Q: What does r²SCAN+U give for CoIn2SnO6 in R3, no. 146?
A: The m_h (∥ ab) is 4.8 m_0 and the hole effective mass along [001] is 10 m_0.

Q: What does r2SCAN give for SrAgPuS3 in Cmcm, no. 63?
A: The hole effective mass along the a axis is 0.41 m_0, the m*_h,b is 1.9 m_0 and the hole effective mass along [001] is 3.2 m_0.

Task: estimate the r2SCAN result for Au(BF4)F in P4/n, no. 85.
Answer: m_h (∥ ab) 38 m_0 and hole effective mass along [001] 0.26 m_0

Q: What does r2SCAN give for Ba2CuO2Cl in R-3m, no. 166?
A: The m_h (∥ ab) is 8.6 m_0.

Q: What does r²SCAN+rVV10 give for ordered Ba0.25Sr0.75S in P4/mmm, no. 123?
A: The m_h (∥ ab) is 0.63 m_0 and the hole effective mass along [001] is 2.3 m_0.

Task: estimate the r2SCAN result for FeGa2SeS3 in P1, no. 1.
Answer: m_h* (3° from a) 2.0 m_0, hole effective mass along a direction 22° from [1−11] 25 m_0 and effective mass of holes at 13° to the ac-plane normal 47 m_0

Task: estimate the r²SCAN+rVV10 result for C8H12Cd2O11 in P-1.
Answer: effective hole mass along a direction 14 degrees from the crystallographic b axis 3.2 m_0 and valence-band hole effective mass at an angle of 14° to the reciprocal axis a* 5.3 m_0

Task: estimate the r²SCAN+rVV10 result for HfBr2Cl6 in C2/c, no. 15.
Answer: hole effective mass along [001] 2.0 m_0, m_h* (⊥ bc plane) 10 m_0 and m*_h,b 31 m_0

Task: estimate the r2SCAN result for Li2CuBr2Cl in Cmc21.
Answer: hole effective mass along [001] 3.4 m_0 and m*_h,b 26 m_0

Q: What does r²SCAN+U+rVV10 give for InVSbF6 in P3, no. 143?
A: The m_h (∥ ab) is 31 m_0 and the hole effective mass along [001] is 9.3 m_0.

Q: What does r²SCAN+U give for Ba2CaCuCr2F14 in C2/c, no. 15?
A: The hole effective mass along the a axis is 44 m_0 and the m*_h,b is 46 m_0.

Task: estimate the r2SCAN result for BaSrYNbO6 in P222.
Answer: m*_h,b 2.4 m_0, hole effective mass along the a axis 2.5 m_0 and hole effective mass along [001] 5.0 m_0

Task: estimate the r²SCAN+rVV10 result for TiSnF6 in P2/c, no. 13.
Answer: hole effective mass at 2 degrees from the direction perpendicular to the ab plane 1.1 m_0, m*_h,b 2.0 m_0 and m_h* (2° from a) 20 m_0

Q: What does r2SCAN give for orthorhombic neodymium(III) sulfide?
A: The hole effective mass along the a axis is 0.71 m_0, the hole effective mass along [001] is 0.78 m_0 and the m*_h,b is 1.3 m_0.

Q: What does r2SCAN give for La2Th5O13 in R3m, no. 160?
A: The m_h (∥ ab) is 2.6 m_0.

Task: estimate the r2SCAN result for CsK4ReO6 in C2/m, no. 12.
Answer: effective mass of holes in the [101] direction 1.9 m_0, m*_h,b 43 m_0 and hole effective mass along a direction 2° from [10−1] 50 m_0

Q: What does r2SCAN give for NaTmS2 in R-3m, no. 166?
A: The m_h (∥ ab) is 0.66 m_0 and the hole effective mass along [001] is 3.9 m_0.

Q: What does r²SCAN+U give for NiSnF4 in C2/c, no. 15?
A: The hole effective mass at 9 degrees from the direction perpendicular to the ab plane is 3.9 m_0, the m*_h,b is 4.2 m_0 and the m_h* (9° from a) is 13 m_0.

Task: estimate the r2SCAN result for NaGaO2 in Pna21.
Answer: hole effective mass along [001] 1.8 m_0, m*_h,b 5.6 m_0 and hole effective mass along the a axis 8.0 m_0

Q: What does r2SCAN give for Ca6AsN2Br3 in C2/m, no. 12?
A: The m_h* (12° from a) is 6.2 m_0, the m*_h,b is 7.6 m_0 and the hole effective mass at 12 degrees from the direction perpendicular to the ab plane is 19 m_0.

Q: What does r2SCAN give for skutterudite Sn3Ir2Se3?
A: The m_h (∥ ab) is 0.15 m_0 and the hole effective mass along [001] is 0.16 m_0.

Q: What does r2SCAN give for Be4H7Br in Pmn2_1, no. 31?
A: The m*_h,b is 1.6 m_0, the hole effective mass along the a axis is 7.9 m_0 and the hole effective mass along [001] is 16 m_0.

Task: estimate the r2SCAN result for TlAgSnF6 in P312, no. 149.
Answer: m_h (∥ ab) 38 m_0

Q: What does r2SCAN give for lithium tantalate in P4mm, no. 99?
A: The m_h (∥ ab) is 2.4 m_0 and the hole effective mass along [001] is 1.1 m_0.